First-principles data

Within r²SCAN+rVV10, a Si atom (bonded to 2 H and 2 Cl, and to O of the surface) of intact adsorbed SiH2Cl2 on bare (-111) surface of monoclinic ZrO2 (areal coverage of 0.75 per square nanometer) (remark: at best metastable, as a reacted form is lower) is found to have a smallest bonded Si–H distance of 1.47 angstrom, a longest Si–H bond of 1.65 angstrom, a smallest bonded Si–Cl distance of 2.18 angstrom, a longest Si–Cl bond of 2.20 angstrom, a silicon–oxygen bond distance to the surface of 1.64 angstrom and a vertical offset Δz from the highest non-H atom of the pre-adsorption surface of 1.5 angstrom. Within r²SCAN+rVV10, a Si atom (bonded to 3 H, and to 2 Ti of the surface) of intact adsorbed SiH3 on clean TiN(100) (areal coverage of 0.86 per square nanometer) is found to have a smallest bonded Si–H distance of 1.51 angstrom, a longest Si–H bond of 1.57 angstrom, a minimum Si–Ti bond distance to the substrate of 2.64 angstrom, a longest Si–Ti(surf) bond length of 3.03 angstrom and a vertical offset Δz from the highest non-H atom of the pre-adsorption surface of 2.4 angstrom. Within r²SCAN+rVV10, a Si atom (in H6NSi3; bonded to 2 H and N, and to 3 Pd of the surface; one of 3 alike) of reacted trisilylamine (split into H6NSi3 (on Pd) and 3 × H (on Pd)) on bare Pd(111) (coverage 0.95 per nm²) (remark: other products may be lower) is found to have a smallest bonded Si–H distance of 1.49 angstrom, a longest Si–H bond of 1.66 angstrom, a silicon–nitrogen bond length of 1.80 angstrom, a minimum Si–Pd bond distance to the substrate of 2.30 angstrom, a longest Si–Pd(surf) bond length of 2.66 angstrom and a vertical offset Δz from the highest non-H atom of the pre-adsorption surface of 1.9 angstrom.